When the reaction Hf(CH3)3* + F* + CH4(g) → Hf(CH3)4* + HF(g) at a top Hf atom (originally bonded to 5 F and 1 O) on amorphous HfO2 with 6.7 F/nm² (1.19 nm² cell) is calculated with RPBE//r2SCAN+rVV10 (remark: not checked against measurements; a state may be metastable; one patch of a glass that a learned potential made; the surface is metastable, as it has a lower form), the reaction energy of the ligand uptake step is 3.40 eV.
When the reaction Al(OH)2* + F* + H2O(g) → Al(OH)3* + HF(g) at a top Al atom (originally bonded to 3 O and 3 F) on fluorinated α-Al2O3 (0001) surface with an F coverage of 15.3 nm⁻² (1.37 nm² cell) is calculated with RPBE//r2SCAN+rVV10 (remark: not checked against measurements), the reaction energy of the ligand uptake step is 0.46 eV.